Computed values

With Quantum ESPRESSO (PBE, equivalent core), we obtain for the oxygen-bridged silicon dimer with NC– (left) and –CN (right) terminations at a strain of +0.5% a ΔBE(N 1s) of -1.76 eV, a Si 2p binding energy shift of the left atom of 1.44 eV and a Si 2p core-level shift of the right atom of 1.44 eV.
With r2SCAN ΔSCF with a full core hole, we obtain for a +1.5%-strained surface of H2N–Si–Si–H dimers a ΔBE(N 1s) of -0.04 eV, a Si 2p binding energy shift of the left atom of 0.59 eV and a Si 2p core-level shift of the right atom of 0.22 eV.
Calculations on the oxygen-bridged silicon dimer with NC– (left) and –OH (right) terminations at a strain of −1% with r2SCAN ΔSCF with a full core hole yield a ΔBE(N 1s) of -0.88 eV, a Si 2p binding energy shift of the left atom of 1.56 eV and a Si 2p core-level shift of the right atom of 1.37 eV.
Calculations on the Br-Si-NH-Si(O)-Br dimer (ε = +0.5%) with Quantum ESPRESSO (PBE, equivalent core) yield a ΔBE(N 1s) of -0.65 eV and a Si 2p core-level shift of the right atom of 1.85 eV.